Computed values

With r2SCAN+rVV10, we obtain for TiAl (101) bonded to MgF2 (101) a metal–substrate distance of 2.24 Å. With r2SCAN+rVV10, we obtain for Pt3Sn (111) bonded to Mo-terminated SrMoO3 (001) a metal–substrate distance of 2.44 Å. Calculations on Pd (001) bonded to LiTaO3 (11−20) with r2SCAN+rVV10 yield a metal–substrate distance of 1.78 Å. With r2SCAN+rVV10, we obtain for Ag (001) bonded to BaF2 (110) a metal–substrate distance of 2.86 Å. With r2SCAN+rVV10, we obtain for Pb (111) bonded to corundum-type Al2O3 (11−20) a metal–substrate distance of 2.57 Å. With r2SCAN+rVV10, we obtain for Re (0001) bonded to ZrSiO4 (100) a metal–substrate distance of 2.08 Å. With r2SCAN+rVV10, we obtain for Ag (111) bonded to WO3 (−101) a metal–substrate distance of 1.72 Å. With r2SCAN+rVV10, we obtain for Co(0001) on Sr-ended SrSnO3(010) (orthorhombic perovskite structure) a metal–substrate distance of 2.48 Å. Calculations on Pd(111) on MgF2(110) (rutile structure) with r2SCAN+rVV10 yield a metal–substrate distance of 2.18 Å. With r2SCAN+rVV10, we obtain for Re (0001) bonded to Sr-terminated SrSnO3 (010) a metal–substrate distance of 2.43 Å. With r2SCAN+rVV10, we obtain for Sc (0001) bonded to W2C (111) a metal–substrate distance of 1.25 Å. Calculations on W (110) bonded to C54-type TiSi2 (001) with r2SCAN+rVV10 yield a metal–substrate distance of 2.10 Å. With r2SCAN+rVV10, we obtain for Ir (111) bonded to Nb2O5 (111) a metal–substrate distance of 1.93 Å. With r2SCAN+rVV10, we obtain for Ag (001) bonded to Sr2TiO4 (001) a metal–substrate distance of 2.65 Å. Calculations on Pd (111) bonded to MgSiN2 (010) with r2SCAN+rVV10 yield a metal–substrate distance of 1.84 Å. With r2SCAN+rVV10, we obtain for Pd (001) bonded to Ta2O5 (111) a metal–substrate distance of 1.69 Å. Calculations on Au(111) on SrMoO4(112) (scheelite structure) with r2SCAN+rVV10 yield a metal–substrate distance of 1.93 Å. With r2SCAN+rVV10, we obtain for Au (111) bonded to OsB2 (210) a metal–substrate distance of 1.61 Å. Calculations on Pd (111) bonded to Ti-terminated Ti2AlN (0001) with r2SCAN+rVV10 yield a metal–substrate distance of 2.16 Å. With r2SCAN+rVV10, we obtain for Al(111) on Sr-ended SrVO3(001) (cubic perovskite structure) a metal–substrate distance of 2.46 Å. Calculations on Ag (001) bonded to ZnF2 (110) with r2SCAN+rVV10 yield a metal–substrate distance of 1.99 Å. With r2SCAN+rVV10, we obtain for Pt3Sn(111) on ZrO2(110) (polar orthorhombic hafnia structure) a metal–substrate distance of 2.22 Å. With r2SCAN+rVV10, we obtain for Sb (0001) bonded to La2SiO5 (100) a metal–substrate distance of 2.79 Å. With r2SCAN+rVV10, we obtain for Ir (001) bonded to LaAlO3 (11−20) a metal–substrate distance of 1.60 Å.